Task: estimate the B3LYP-D4/C-PCM result for the second transition state in the aqueous cleavage of the Zr-N bond of ZrF3-NH2 (a cluster model of the oxidised surface of a nitride of Zr) by HCl (3 further explicit waters, etchant at 1 mol/L, its parts already together, a path on which the metal first binds the new group; at this point: Zr-N breaks and H transfer).
Answer: Zr–N(leaving group) distance 3.068 Å and magnitude of the imaginary vibrational frequency 173 cm⁻¹